Simulation summary

monoclinic (P21/c) HfO2 with S on 3.12% of the anion sites (stress-free, Hf32O62S2 cell) was studied in HSE06 on r2SCAN+rVV10 geometries (remark: not checked against measurements), where its ΔE relative to the polar Pca2_1 phase equals -70.6 meV per formula unit.
Ba/Ta-codoped ZrO2 in the antipolar Pbca phase, 3.12 cation% Ba and 6.25 cation% Ta (fully relaxed, single Zr29Ta2BaO64 SQS) was studied in DFT (r2SCAN) (remark: not checked against measurements), where its ΔE relative to the polar Pca2_1 phase equals -10.7 meV per formula unit.
Within DFT (LDA), Ga/V-codoped ZrO2 in the antipolar Pbca phase, 3.12 cation% Ga and 3.12 cation% V (fully relaxed, single Zr30GaVO64 SQS) (remark: not checked against measurements) is found to have a ΔE relative to the polar Pca2_1 phase of -6.3 meV per formula unit.
antipolar orthorhombic (Pbca) Hf0.5Zr0.5O2 with Si on 6.25% of the cation sites and uncompensated vacancies on 1.56% of the O sites (stress-free, one quasi-random Hf15Zr15Si2O63 cell) was studied in DFT (PBEsol) (remark: not checked against measurements), where its ΔE relative to the polar Pca2_1 phase equals 22.2 meV per formula unit.
Within DFT (PBEsol), monoclinic (P21/c) Hf0.5Zr0.5O2 with Ge on 6.25% of the cation sites and Ce on 6.25% of the cation sites (stress-free, one quasi-random Hf14Zr14Ge2Ce2O64 cell) (remark: not checked against measurements) is found to have a ΔE relative to the polar Pca2_1 phase of -37.3 meV per formula unit.
Within DFT (PBEsol), Zn/W-codoped ZrO2 in the antipolar Pbca phase, 3.12 cation% Zn and 3.12 cation% W (fully relaxed, single Zr30ZnWO64 SQS) (remark: not checked against measurements) is found to have a ΔE relative to the polar Pca2_1 phase of -10.5 meV per formula unit.
Within DFT (LDA), antipolar orthorhombic (Pbca) Hf0.5Zr0.5O2 with La on 3.12% of the cation sites, Gd on 3.12% of the cation sites and compensating vacancies on 1.56% of the O sites (stress-free, one quasi-random Hf15Zr15LaGdO63 cell) (remark: not checked against measurements) is found to have a ΔE relative to the polar Pca2_1 phase of -13.4 meV per formula unit.
(Al, V)-codoped t-ZrO2 (P42/nmc) with dopants on 3.12% and 3.12% of cation sites, respectively (fully relaxed, single Zr30AlVO64 SQS) was studied in DFT (LDA) (remark: the same calculation in r2SCAN+rVV10 missed its lab check), where its ΔE relative to the polar Pca2_1 phase equals -20.0 meV per formula unit.
Al/V-codoped HfO2 in the antipolar Pbca phase, 3.12 cation% Al and 3.12 cation% V (fully relaxed, single Hf30AlVO64 SQS) was studied in HSE06 on r2SCAN+rVV10 geometries (remark: not checked against measurements), where its ΔE relative to the polar Pca2_1 phase equals 4.0 meV per formula unit.
Within r2SCAN+rVV10, tetragonal (P42/nmc) Hf0.5Zr0.5O2 with Mg on 6.25% of the cation sites and Nb on 12.5% of the cation sites (stress-free, one quasi-random Hf13Zr13Nb4Mg2O64 cell) (remark: this method missed its lab check; the tetragonal cell is distorted, and is tetragonal only on average) is found to have a ΔE relative to the polar Pca2_1 phase of 36.2 meV per formula unit.
P21/c Hf0.5Zr0.5O2 co-doped with 3.12% La on the cation sublattice and 1.56% F on the anion sublattice (fully relaxed, single Zr16Hf15LaO63F SQS) was studied in DFT (LDA) (remark: not checked against measurements), where its ΔE relative to the polar Pca2_1 phase equals -35.8 meV per formula unit.
Within r2SCAN+rVV10, antipolar o-Hf0.25Zr0.75O2 (Pbca) with 12.5% Sc cation substitution compensated by 3.12% vacancies on the O sublattice (fully relaxed, single Zr21Hf7Sc4O62 SQS) (remark: not checked against measurements) is found to have a ΔE relative to the polar Pca2_1 phase of -7.5 meV per formula unit.
antipolar orthorhombic (Pbca) HfO2 with La on 6.25% of the cation sites and P on 6.25% of the cation sites (stress-free, one quasi-random Hf28La2P2O64 cell) was studied in HSE06 on r2SCAN+rVV10 geometries (remark: not checked against measurements; the polar phase is strongly distorted), where its ΔE relative to the polar Pca2_1 phase equals 17.5 meV per formula unit.
Within DFT (LDA), antipolar orthorhombic (Pbca) ZrO2 with Ba on 6.25% of the cation sites and W on 6.25% of the cation sites (stress-free, one quasi-random Zr28Ba2W2O64 cell) (remark: not checked against measurements) is found to have a ΔE relative to the polar Pca2_1 phase of -11.9 meV per formula unit.
Within DFT (PBEsol), Pbcn-phase HfO2 with Ba and W substituting 6.25% and 6.25% of the cations, respectively (fully relaxed, single Hf28Ba2W2O64 SQS) (remark: not checked against measurements) is found to have a ΔE relative to the polar Pca2_1 phase of 8.7 meV per formula unit.
Within DFT (r2SCAN), antipolar Pbca HfO2 co-doped with 12.5% Gd and 6.25% Si on the cation sublattice and charge-compensated by 3.12% vacancies on the O sublattice (fully relaxed, single Hf26Gd4Si2O62 SQS) (remark: not checked against measurements; the polar phase is strongly distorted) is found to have a ΔE relative to the polar Pca2_1 phase of 9.0 meV per formula unit.